MgCd4S5 (#82) / r²SCAN+rVV10 / elastic shear modulus: 17 GPa / E: 46 GPa
Na3Nb4O12 (#1) / DFT-r2SCAN / net magnetization: 0.00 μB/atom
CuAu-I ordered InGaAs2 (#115) / r²SCAN+rVV10 / BTE-calculated LTC along the a axis at 300 K using r2SCAN: 21.80 W/m-K / lattice thermal conductivity along the b axis at 300 K (BTE, r2SCAN): 21.80 W/m-K / r2SCAN BTE lattice thermal conductivity along c at 300 K: 19.13 W/m-K / phonon mean-free-path at a normalised accumulated thermal conductivity of 0.5 at 300 K (Peierls–Boltzmann equation, r²SCAN): 228.9 nm / directionally averaged lattice thermal conductivity κl at 300 K for a monoisotopic composition (Peierls–Boltzmann equation, r2SCAN): 21.02 W/m-K / relative weight of four-phonon processes in the scattering of heat-conducting phonons at 300 K (r2SCAN Boltzmann transport): 12.0 % [experimental value: In0.5Ga0.5As (alloy, F-43m): thermal conductivity 0.05 W/(cm K) (polycrystal, lattice part, minimum of the alloy series)]
Y3PdAl3Ge2 (#189) / DFT-r2SCAN / net magnetization: 0.00 μB/atom